Computed values

crystal & space group & method & computed direct gap Eg,dir [eV] \\
\hline
monoclinic AlSbSe & P21/m, #11 & RS-DDH & 2.180 \\